Computed values

[a mean-field microkinetic model on r²SCAN+rVV10//rev-vdW-DF2 (worse than guessing on published processes)] AB-type thermal ALD of Mo on Mo(110) (A = bis(ethylbenzene)molybdenum, B = HCHO), doses: 10 Pa for 2 s then 100 Pa for 10 s, with 5 s purges, PhEt: ethylbenzene (remark: this model missed its lab check; the model has no sink for the precursor's carbon, so any that stays limits growth; saturation is unsure, as dense layers rebuild the surface; no growth of Mo, with solid MoO2 favoured; that may be false, as this functional puts deposition too far uphill): net GPC (Mo, 100 °C) = 0.00 atoms/nm²
[a mean-field microkinetic model on r²SCAN+rVV10//rev-vdW-DF2 (worse than guessing on published processes)] thermal ALD of Mo3Si on Si-terminated Mo3Si(110) from Mo((CH3)3CN)2(N(CH3)2)2, then SiH2I2, doses: 10 Pa for 2 s then 100 Pa for 10 s, with 5 s purges (remark: this model missed its lab check; growth from the precursor alone may be false; the model has no sink for the precursor's carbon, so any that stays limits growth; some by-products' volatility is assumed; saturation is unsure, as dense layers rebuild the surface; unlimited, CVD-like growth from an endless supply of gas, off the film's composition, with solid Si3N4 favoured; the precursor alone deposits more if its residues can form a compound): net GPC (Mo, 400 °C) = 3.5 atoms/nm², net GPC (Si, 400 °C) = 7.0 atoms/nm²
[a mean-field microkinetic model on optB88-vdW//rev-vdW-DF2 (worse than guessing on published processes)] thermal-mode ALD of MoSi₂, step 1 Mo(C₆H₆)₂, step 2 Si₂H₆, on the Si-terminated tetragonal MoSi₂(112) growth surface, doses: 10 Pa for 2 s then 100 Pa for 10 s, with 5 s purges (remark: this model missed its lab check; the model has no sink for the precursor's carbon, so any that stays limits growth; saturation is unsure, as dense layers rebuild the surface; no growth of MoSi2, with solid SiC favoured; that may be false, as this functional puts deposition too far uphill; the lack of growth may be false, as a ligand can't leave in the model): net GPC (Mo, 100 °C) = 0.00 atoms/nm², net GPC (Si, 100 °C) = 0.00 atoms/nm²